InP(110) (initially clean) + 8.2 HCl(ads) per nm² (simulation cell with a 1.47 nm² cross-section parallel to the surface) was studied in r²SCAN+rVV10 (remark: a rebuilt layer, which a real surface needn't reach; this method missed its lab check on level shifts), where its shift of the vacuum level from the unmodified surface (against the potential deep in the slab) equals 0.80 eV.
β-Si3N4(0001) with 6.0 F and 6.0 NH per nm², after replacing 1.3 N per nm² by 3 F each (1.50 nm² cell) was studied in RPBE//r²SCAN+rVV10 (remark: a rebuilt layer, which a real surface needn't reach), where its shift of the vacuum level from the unmodified surface (against the potential deep in the slab) equals 0.40 eV.
initially pristine α-Al2O3(0001) after substitution of 2 Cl for each of 2.9 O atoms per nm² (simulation cell with a 1.37 nm² cross-section parallel to the surface) was studied in r²SCAN+rVV10, where its shift of the vacuum level from the unmodified surface (against the potential deep in the slab) equals 2.65 eV.
Within rev-vdW-DF2//r²SCAN+rVV10, initially bare amorphous InGaZnO4, after adsorbing 6.0 HBr per nm² (1.16 nm² cell) (remark: a rebuilt layer, which a real surface needn't reach; one patch of a glass that a learned potential made) is found to have a shift of the vacuum level from the unmodified surface (against the potential deep in the slab) of 0.55 eV.
Within RPBE//r²SCAN+rVV10, hydroxylated monoclinic HfO2(001), with 7.6 bridging OH per nm², after replacing 3.8 OH per nm² by Cl (simulation cell with a 1.05 nm² cross-section parallel to the surface) is found to have a shift of the vacuum level from the unmodified surface (against the potential deep in the slab) of 0.88 eV.
Within rev-vdW-DF2//r²SCAN+rVV10, the surface formed by adsorbing HCl on bare rutile TiO2(110) at an areal density of 1.7 nm⁻² (simulation cell with a 1.15 nm² cross-section parallel to the surface) (remark: sensitive to the slab's thickness) is found to have a shift of the vacuum level from the unmodified surface (against the potential deep in the slab) of 0.19 eV.
Within r²SCAN+rVV10, F-doped monolayer MoS2, F substituting for S at 11.5 nm⁻² (simulation cell with a 1.40 nm² cross-section parallel to the surface) is found to have a shift of the vacuum level from the unmodified surface (against the potential deep in the slab) of -0.52 eV.
Within rev-vdW-DF2//r²SCAN+rVV10, originally adsorbate-free Ge(100) with buckled dimer rows in p(2×2) order, with 3.1 Br nm⁻² added by adsorption (simulation cell with a 1.28 nm² cross-section parallel to the surface) (remark: r2SCAN+rVV10 missed its lab check on level shifts) is found to have a shift of the vacuum level from the unmodified surface (against the potential deep in the slab) of 0.75 eV.